crystal & system & theory & remark & surface excess stress parallel to the cell edge of length 4.97 Å (positive values indicate tension) [N/m] & in-plane surface stress normal to the 4.97 Å lattice vector (positive = tensile) [N/m] & magnitude of the surface shear stress along the 4.97 Å cell edge [N/m] \\
\hline
slab model of the antipolar orthorhombic Pbca HfO$_{2}$ (010) surface (free-standing, 6 cation layers) & Miller indices referred to a 10.0 × 5.2 × 5.0 Å cell, under -1.5% biaxial strain, clean surfaces & r2SCAN+rVV10 & not checked against measurements & 1.51 & 1.44 & 0.03 \\